Simulation summary

At the r²SCAN+rVV10 level, HgAu2S4 [P-1] shows a net magnetization of 0.0 μB/atom. According to r²SCAN+D3, monoclinic N2S5O4I4 [C2] has a ρ_calc of 2.95 g/cc. At the DFT (PBE) level, cubic ZrPtGe [F-43m] shows a net magnetization of 0.0 μB/atom. At the r²SCAN+U fit to orders, Monte Carlo level, triclinic Rb2V5O10 [P1] (transition: Curie) shows a TC (energy-mapping method) of 74 K. According to DFT (PBE), ScV2B2O [Cmmm] has a ΔEf of -1.4 eV per atom. At the DFT (r2SCAN) level, orthorhombic RhPtAs [Pnma] shows a volume per atom of 16 A^3/atom. According to HSEsol, tetragonal TlInS2 [I-4m2] has a ΔEf of -0.6 eV per atom. According to DFT (r2SCAN), hexagonal LuNi4B [P6/mmm] has an unsigned volume change on hydrogen uptake, per atom taken up of 2.1 Å³.